First-principles data

crystal & space group & case & functional & remark & electron work function [eV] \\
\hline
hexagonal InMg$_2$N (11$\bar{2}$0) & P6$_3$/mmc, hexagonal & slab thickness = 8.0 Å & MS-B86bl & - & 3.67 \\
rhombohedral PtRu$_6$ (10$\bar{1}$1) & R$\bar{3}$m, rhombohedral & slab thickness = 9.3 Å & SCAN+rVV10 & - & 4.82 \\
tetragonal Rh$_2$SrSiAs (100) & I4mm, tetragonal & slab thickness = 4.1 Å & DFT-PBEsol & - & 3.91 \\
orthorhombic In$_2$NiCa (001) & Cmcm, orthorhombic & slab thickness = 3.8 Å & r2SCAN+rVV10 & - & 3.76 \\
TaSiP & - & thin film exposing the (100) face, thickness: approx. 8 Å, indexing: ordered cell, substitution: Nb for outermost Ta & mBEEF & - & 4.76 \\
HfTa6Mo2 & C2/m & (100) surface, 9.8 Å film & DFT-r2SCAN & - & 3.93 \\
orthorhombic Pt$_3$CoFe$_2$ (010) & Cmmm, orthorhombic & slab thickness = 17.0 Å & DFT-r2SCAN & - & 4.87 \\
monoclinic Cu$_2$AgCa$_2$ (100) & C2/c, monoclinic & slab thickness = 14.2 Å & HISS & - & 2.74 \\
Pt$_2$Sn$_2$TiSe$_{10}$ & - & neutral Se vacancy ($\mathrm{V_{Se}}$) (next to 1 Pt and 2 Sn) in a sheet, 30-site supercell & r2SCAN+D3(BJ)-ATM & - & 5.18 \\
ZrAu2Ga & Fm-3m & (110) surface, 7.0 Å film & HISS & - & 4.45 \\
Al$_2$CoHf & - & thin film exposing the (001) face, thickness: approx. 13 Å, indexing: ordered cell, substitution: In for outermost Al & DFT-r2SCAN & - & 3.91 \\
tetragonal IrHf$_4$As (101) & P4/mcc, tetragonal & slab thickness = 6.3 Å & DFT (LDA) & doubtful: the differences between the cells may be largely numerical noise or rounding & 4.03 \\
Ti2VSi3 & Amm2 & (010) surface, 7.5 Å film & DFT (LDA) & - & 4.64 \\
monoclinic InPt$_2$Y (100) & P2$_1$/m, monoclinic & slab thickness = 10.5 Å & r2SCAN+SOC & - & 3.61 \\
HfZr2Cu & P4/mmm & (110) surface, 4.4 Å film & HISS & - & 4.04 \\
tetragonal Co$_5$GeSi$_4$ (110) & P4/m, tetragonal & slab thickness = 13.6 Å & DFT-HSE06 & - & 4.64 \\